Calculated properties

1. free-standing TiO2(110) thin film (rutile, P42/mnm, 4 cation layers), 2×1 cell, with 1 × (3 O replaced by 2 N) on each face per 38 Å² cell: r2SCAN+rVV10 (remark: not checked against measurements) interlayer relaxation between cation layers 1 and 2 relative to the bulk (numbered from the surface, averaged over both faces) -2.2 %, interlayer relaxation between cation layers 2 and 3 relative to the bulk (numbered from the surface, averaged over both faces) 1.1 %
2. vacuum-separated HfO2 (010) slab containing 3 cation planes and constructed from the non-centrosymmetric orthorhombic structure (space group Pca2_1), polar axis c, bare: r2SCAN+rVV10 (remark: this method missed its lab check; it may have no barrier to the lower form; only metastable) relative change in interlayer spacing from the bulk value for cation layers 1 and 2 (layer 1 at the face with the higher vacuum level) -1.0 %, relative change in interlayer spacing from the bulk value for cation layers 2 and 3 (layer 1 at the face with the higher vacuum level) -2.1 %
3. a free-standing (100) film of 8 cation layers cut from tetragonal (P42/nmc) Hf0.5Zr0.5O2, indexed on a 3.6 × 3.6 × 5.2 Å cell, Hf and Zr in alternate planes, with 1 × (O replaced by NH) on each face per 37 Å² cell: r2SCAN+rVV10 (remark: not checked against measurements; it may have no barrier to the lower form; only metastable) interlayer relaxation between cation layers 1 and 2 relative to the bulk (numbered from the surface, averaged over both faces) -15.9 %, interlayer relaxation between cation layers 2 and 3 relative to the bulk (numbered from the surface, averaged over both faces) 5.3 %, interlayer relaxation between cation layers 3 and 4 relative to the bulk (numbered from the surface, averaged over both faces) 1.3 %, interlayer relaxation between cation layers 4 and 5 relative to the bulk (numbered from the surface, averaged over both faces) -1.7 %
4. free-standing Al2O3(001) (θ parent phase, C2/m, thickness of 6 cation layers), indexed on a 11.8 × 2.9 × 5.6 Å cell, 2×1 cell, with 1 × (3 O replaced by 2 N) on each face per 34 Å² cell: r2SCAN+rVV10 (remark: not checked against measurements) interlayer relaxation between cation layers 1 and 2 relative to the bulk (numbered from the surface, averaged over both faces) -5.7 %, interlayer relaxation between cation layers 2 and 3 relative to the bulk (numbered from the surface, averaged over both faces) 0.3 %, interlayer relaxation between cation layers 3 and 4 relative to the bulk (numbered from the surface, averaged over both faces) 0.5 %
5. unsupported orthorhombic GeO2(001) film (α-PbO2 type, Pbcn, 6 cation layers), indexed on a 4.3 × 5.3 × 4.8 Å cell, 2×1 cell, with 2 HF taken up on each face per 46 Å² cell: r2SCAN+rVV10 (remark: not checked against measurements) interlayer relaxation between cation layers 1 and 2 relative to the bulk (numbered from the surface, averaged over both faces) 0.2 %, interlayer relaxation between cation layers 2 and 3 relative to the bulk (numbered from the surface, averaged over both faces) 0.3 %, interlayer relaxation between cation layers 3 and 4 relative to the bulk (numbered from the surface, averaged over both faces) 0.0 %